{"compound": "C1 Cl6 In4 O1", "space_group": "R3m", "method": "DFT (LDA)", "remark": "doubtful: it includes the strain energy of another functional's geometry", "formation energy [eV/atom]": -0.79}